{"compound": "Ca3STe2", "space_group": "P-3m1", "method": "DFT-r2SCAN", "formation energy [eV/atom]": -2.06}
{"compound": "ordered Mg0.4Zn0.6S", "space_group": "Imm2", "system": "-1% uniaxial strain along [010]", "method": "MACE-MPA-0 (machine-learned potential)", "atomic volume [Å³/atom]": 21.3}
{"compound": "FePdCo4", "space_group": "Pmm2", "method": "DFT (LDA)", "density of states N(E) averaged over approximately EF ± 0.2 eV [states/eV per atom]": 0.984, "near-EF spin polarization [%]": -60.36, "Voigt–Reuss–Hill shear modulus [GPa]": 104.5, "Young's modulus (Voigt–Reuss–Hill average) [GPa]": 274.4, "highest spin moment of any atom [Bohr magnetons]": 2.588, "orbital part of the moment on the most strongly magnetic element [Bohr magnetons]": 0.067}
{"compound": "C18H10Cl2", "space_group": "P-1", "system": "at 6 GPa", "method": "r2SCAN+D3(BJ)", "calculated lowest direct bandgap [eV]": 0.928}
{"compound": "Cu5Ir", "space_group": "R32", "method": "DFT-PBEsol", "atomic volume [Å³/atom]": 11.9}
{"compound": "Zr4N3", "space_group": "Cmmm", "system": "-2.4% biaxial strain in the (001) plane", "method": "DFT-PBEsol", "density of states N(E) averaged over approximately EF ± 0.2 eV [states/eV per atom]": 0.362, "E(ε) − E(0) [meV/atom]": 21.34, "average in-plane stress (tensile positive) [GPa]": -10.83}
{"compound": "HgAg3Se2", "space_group": "R32", "method": "DFT (LDA)", "calculated band gap [eV]": 0.00}
{"compound": "MoP2", "space_group": "Cmc21", "system": "at 6 GPa", "method": "PET-OMat-S (machine-learned potential)", "atomic volume [Å³/atom]": 14.3}